Task: estimate the r2SCAN+rVV10 result for the band of the O-H stretch of OH bonded to two In (one mode per cell) at the reacting site before the step O-H* + MoO2Cl2 → O-MoO2Cl* + HCl on hydroxylated bixbyite In2O3(111), with 3.4 bridging OH per nm² (1.8 nm² cell) (remark: such values missed their lab check in r2SCAN+rVV10).
Answer: harmonic vibrational wavenumber ν̃ 3801 cm-1, anharmonic frequency (Morse estimate) 3614 cm-1 and ω_harm (D in place of H) 2768 cm-1